First-principles data

At the r²SCAN+rVV10 level, La4NSbSe2 (space group Cmcm, orthorhombic) shows an absorption cross section per particle volume (C_abs/V) for a small sphere immersed in water, 400 to 700 nm of 11 μm²/μm³ and an absorption cross section per particle volume (C_abs/V) for a small sphere immersed in water, 700 to 1350 nm of 12 μm²/μm³.
According to DFT-r2SCAN, Zr5Ir2 (space group C2/c) has an ωp of 1.87 eV, a root mean square (RMS) electron velocity on the Fermi surface of 2.03 ×10⁵ m/s, a resistivity–mean free path product (ρλ) of 31.8 ×10⁻¹⁶ Ω m², a smallest principal plasma frequency of 1.32 eV, a ħω_p (max) of 2.28 eV and a ρ × λ (best axis) of 23.1 ×10⁻¹⁶ Ω m².
At the r²SCAN+rVV10 level, C20H14N4 (space group P-1, triclinic) shows an energy above the ground-state hull of 217 meV atom⁻¹, an atomisation energy per atom of 5.38 eV per atom and a theoretical density of 1.42 g/cm³.
According to r²SCAN+rVV10, Rb4Ce3NpS8 (space group R-3m) has a m*_DOS (electrons) of 0.55 m_e, a Nc at 300 K of 1e+19 per cm³, an energy offset of the next same-spin conduction band of 0.02 eV, an exchange splitting between the conduction band minima of the two spin channels of 0.26 eV, a hole density-of-states effective mass of 22 m_e and a VB effective density of states at 300 K of 2.6e+21 per cm³.